First-principles data

[r2SCAN] Ta5ZrC5 (C2/m, #12): net spin moment = 0.00 μB/atom
[r²SCAN+rVV10] GaInCu2S4 (I-4, #82): net spin moment = 0.00 μB/atom